Computed values

| Compound | Symmetry | Case | Method | Remark | Result |
|---|---|---|---|---|---|
| BP/WSSe bilayer with BP on top and WSSe ordered Se-W-S from the bottom, in AbA Ca stacking | - | sites lettered from the bottom, anions in capitals, strained to a common lattice | DFT-LDA | not checked against measurements | stacking energy relative to AbA Bc 44.00 meV per unit cell; spacing of the atomic planes bounding the van der Waals gap 3.509 Å; potential step ΔV (upper minus lower vacuum) -520.3 mV; interlayer breathing mode of rigid layers 45.7 cm^-1 |
| rutile GeO2 (P42/mnm) with Ti on 6.25% of the Ge sites (2.2×10²¹ cm⁻³) | - | periodic array of neutral dopants, at the undoped r2SCAN lattice | r2SCAN meta-GGA | not checked against measurements | mean linear eigenstrain of the cell 0.273 %; lattice strain Δc/c₀ at zero stress 0.249 %; strain normal to the c axis if the cell were allowed to relax 0.285 %; doping-induced linear strain coefficient β (ε = βN) 1.22 Å^3; calculated band gap change due to dopant-induced lattice strain alone -0.110 eV |
| clean Ru(0001) surface | - | band of the Zn-C stretch of CH2 bonded to C and Zn (one mode per cell) at the reacting site after the step ZnEt2 → ZnEt* + Et*, 1.0 nm² cell | r2SCAN+rVV10 | such values missed their lab check in r2SCAN+rVV10; the product may have lower forms | ω_harm 516 cm^-1; harmonic frequency of the deuterated isotopologue (D replacing H) 472 cm^-1 |
| hydroxylated β-Ga2O3(010), with 5.8 terminal OH and 5.8 bridging OH per nm² | - | reaction OH* + tBuOH → OtBu* + H2O (surface group's replacement), 1.37 nm² cell | HSE06-D3(BJ)//r2SCAN+rVV10 | not checked against measurements | reactant adsorption energy (negative if bound) -0.95 eV; reaction energy from separated reactants to separated products -0.09 eV; best-site reaction energy including product desorption, from separated reactants to separated products (best of the sites found) -0.18 eV; E_rxn with the gaseous product still adsorbed, relative to the separated reactants -0.82 eV; desorption energy of the gas-phase product 0.73 eV |
| gaseous Te(tBu)Cl | - | name: (tert-butyl)chlorotellurium | ωB97X-D3(BJ) | - | distance between the central Te atom and a coordinating C atom 2.149 Å; tellurium–chlorine distance 2.331 Å; C–Te–Cl interatomic angle 96 ° |
| zinc-blende GaP | F-43m | interstitial Ga, net spin 0 μB at charge +1 and 1 μB at charge 0 | r2SCAN meta-GGA | one charge is never the lowest (negative U); this method missed its lab check | (0/+1) CTL above the VBM 1.76 eV; (0/+1) CTL below the CBM 0.08 eV |
| rhombohedral GeTe | R3m | polar rhombohedral structure, in shear on (10-11) along [-12-10], other stresses relaxed | r2SCAN meta-GGA | - | ρv² of the slowest elastic wave under 5.2% shear strain 3.1 GPa |
| α-cristobalite SiO2(101) surface with 4.9 single silanol groups per nm² | - | band of the bend of OH bonded to Si (mixed with the Si-O stretch of OH bonded to Si; motion of the slab's own bonds; one mode per cell) at the reacting site before the step O-H* + Si(nPr)Cl3 → O-Si(nPr)Cl2* + HCl, 1.6 nm² cell | rev-vdW-DF2 | such values missed their lab check in r2SCAN+rVV10 | ω_harm 976 cm^-1 |